DFT results

bixbyite In2O3, S(O), charge +3, spin 1/2, about C1 symmetry, nucleus: In with 5 O at 2.07 to 2.25 Å and 1 S at 2.63 Å, 2.63 Å from the atom with the most spin | PBEsol on HSE06 geometries (remark: this charge is never the stable one) | quadrupole coupling eQVzz/h of ¹¹⁵In: 216 MHz | net spin on the atom (in its Voronoi cell): 0.001 electrons
InGaZnO4 (P2/m), Ir on Ga's site, Ga and Zn ordered in rows, charge +3, spin 1/2, about Cs symmetry, nucleus: In with 6 O at 2.12 to 2.31 Å, 3.71 Å from the atom with the most spin, mean of 2 alike | HSE06 (remark: the sign means little, as η is near 1) | quadrupole coupling eQVzz/h of ¹¹⁵In: 169 MHz | field-gradient asymmetry η: 1